Simulation summary

We ran r²SCAN+rVV10 on actinium protactinium oxide (AcPaO4) (space group #166) and found that its B is 184 GPa, its modulus of elasticity in shear is 72 GPa and its Young modulus is 192 GPa. When ThNH (space group R-3m) is calculated with r²SCAN+rVV10, the B is 118 GPa, the modulus of elasticity in shear is 56 GPa and the Young modulus is 146 GPa.